DFT results

Crystal	Space group	Functional	Electron mean free path λ at 300 K (r2SCAN) [nm]
TbBeGeH	P4/nmm	phonons alone in r²SCAN, at 300 K	11.5
AlTi4N5	I4/mmm	phonons alone in r²SCAN, at 300 K	2.9
TbCuGeH2	P63/mmc	phonons alone in r²SCAN, at 300 K	44.4
ScZr2B4C	P63/mmc	phonons alone in r²SCAN, at 300 K	15.5
V2MoN3	P-62m	phonons alone in r²SCAN, at 300 K	10.5
ErMgHg2	Fm-3m	phonons alone in r²SCAN, at 300 K	14.3
Ca3Al2Ge2	Immm	phonons alone in r²SCAN, at 300 K	8.4
Sr2PtCuSb2	P-6m2	phonons alone in r²SCAN, at 300 K	9.0
Ni2Be3Si	R-3m	phonons alone in r²SCAN, at 300 K	10.5
Ag3Zn5Al3	P3m1	phonons alone in r²SCAN, at 300 K	12.4
NiPd3Si4	P21/m	phonons alone in r²SCAN, at 300 K	9.0
LiAuSb	F-43m	phonons alone in r²SCAN, at 300 K	9.7